Computed values

aluminum nitride (AlN), scandium replacing aluminum complexed with carbon replacing nitrogen, charge 0, spin 1/2, about C3v symmetry, nucleus: N with 4 Al at 1.88 to 1.90 Å, 3.16 Å from the atom with the most spin, mean of 6 alike | r2SCAN on HSE06 geometries | quadrupole coupling eQVzz/h of ¹⁴N -0.28 MHz | net spin on the atom (in its Voronoi cell) 0.000 electrons